Simulation summary

Crystal  Symmetry  Method  Result
ordered Ga₀.₅Al₀.₅N  P2/m, No. 10  GW (G0W0 from HSE06)  calculated energy gap 3.6 eV
ordered InSbS₁.₅Se₁.₅  R3m, No. 160  r2SCAN+D3(BJ)  lowest Γ-point phonon frequency excluding acoustic modes (imaginary reported as negative) 18.67 cm^-1